First-principles data

compound, space group, theory, remark, result
La2Ni6ZnGe, "C2/m, monoclinic", r²SCAN, -, bare Drude plasma energy 2.47 eV; smallest principal value of unscreened ħω_p 2.06 eV; lowest plasmon energy ħω_pl 12.74 eV; plasmonic quality factor −ε1/ε2 at 633 nm 0.41; fraction of incident sunlight absorbed by an opaque specimen 38 %; daylight transmittance of a 10 nm film 25 %
Y2RhIr, "Fm-3m, cubic", r²SCAN, -, reflectivity (450 nm) 32 %; reflectivity (550 nm) 53 %; reflectivity (633 nm) 64 %; reflectivity (650 nm) 65 %
TiCu3Ga, Cmcm, r²SCAN, -, V/N 12.9 A^3/atom
Rh2Sn3S3, "R-3, rhombohedral", r²SCAN, -, electron band mass 1.30 m_0
YFe4Ge6, "I-42m, tetragonal", r²SCAN, -, ρ × λ (worst axis) 386 ×10⁻¹⁶ Ω m²
VRu2Zn, "Cmcm, orthorhombic", r²SCAN, -, real part ε1 of the complex permittivity for 633 nm light 8.9; absorptive part ε2 of the complex permittivity for 633 nm light 47
Ti2TaNb5, "I4/mmm, tetragonal", r²SCAN, -, ρ × λ (worst axis) 8.64 ×10⁻¹⁶ Ω m²
K2LiTl3Cl6, C2/m, r²SCAN+rVV10, -, electron band mass 0.82 m_0
Y3Sc3IrSi2, "P-62m, hexagonal", r²SCAN, -, saturation magnetization 0.078 T; spin polarisation P(EF) 75 %
CaLaAu4, "I-4m2, tetragonal", r²SCAN, -, average QTAIM atomic volume of Ca 14.3 Å³; average QTAIM atomic volume of La 21.9 Å³; average QTAIM atomic volume of Au 27.9 Å³
RhPt6Cu, P4/mmm, r²SCAN, -, lightness (L*) 89; a* (CIELAB colour) 0.00; b* coordinate in CIELAB colour space 3; chroma (C*ab) 3
Cu2MgCr4S8, "R-3m, rhombohedral", r²SCAN, -, enthalpy of formation -0.98 eV/atom
KCa2PuO6, "R3, rhombohedral", r²SCAN, -, μ_Pu 1.18 Bohr magnetons
HfTi2Mo, "Immm, orthorhombic", r²SCAN, -, bare Drude plasma energy 4.20 eV; smallest principal value of unscreened ħω_p 3.32 eV; lowest plasmon energy ħω_pl 13.75 eV; fraction of incident sunlight absorbed by an opaque specimen 41 %; daylight transmittance of a 10 nm film 19 %; hyperbolic bandwidth 0.00 eV
K6BaI8, "Fm-3m, cubic", r²SCAN+rVV10, -, energy above the hull (EAH) 25 meV per atom; E_coh per atom 3.04 eV/atom; ρ_calc 3.34 g/cc; ΔHf (incl. SOC) -1.734 eV/atom
TlCoScF6, "C2/m, monoclinic", r²SCAN+U, -, electron DOS effective mass 2.6 m_0; effective DOS Nc (T = 300 K) 1.1e+20 per cm³; energy offset of the next same-spin conduction band 0.74 eV; hole eff. mass 13 m_0; hole DOS effective mass 15 m_0; effective density of states in the valence band at 300 K 1.5e+21 per cm³
La2PdPt3In2, P3m1, r²SCAN, -, enthalpy of formation -0.99 eV/atom
C7H5NOS, "P-1, triclinic", r²SCAN+rVV10, -, electron band mass 4.10 m_0
V2MnRu5, I4/mmm, r²SCAN, "metallic, and in good metals electrons carry most of the heat", bulk/shear modulus ratio 2.96; longitudinal elastic wave velocity (vl) 5.94 km/s; transverse elastic wave velocity vt 2.87 km/s; average speed of sound 3.22 km/s; Debye temperature 404 K; minimum lattice thermal conductivity κ_min 1.2 W/(m·K)
Zr5Al3, I4/mcm, r²SCAN, -, shortest Al–Al distance 2.68 Å; shortest Zr–Zr distance 2.68 Å; shortest Zr–Al distance 2.90 Å
Ti3Ru2Sn3, "P-62m, hexagonal", r²SCAN, -, V/N 17.7 A^3/atom
NaCdIn2, Cmcm, r²SCAN, -, average QTAIM charge of Na 0.82 e; average QTAIM charge of Cd -0.38 e; average QTAIM charge of In -0.22 e
BaHI, "P4/nmm, tetragonal", r²SCAN+rVV10, -, H quadrupolar coupling constant CQ (absolute value) 0.0039 MHz; highest zero-field quadrupole resonance frequency of the H nuclei 0.0029 MHz; EFG tensor eigenvalue Vzz for I 0.86 ×10²¹ V/m²; EFG asymmetry parameter η at the I site 0.00; I quadrupolar coupling constant CQ (absolute value) 14.3 MHz; highest zero-field quadrupole resonance frequency of the I nuclei 4.29 MHz
CaScMg2Pd4, "R-3m, rhombohedral", r²SCAN, -, real part ε1 of the complex permittivity for 633 nm light -5.4; absorptive part ε2 of the complex permittivity for 633 nm light 7.5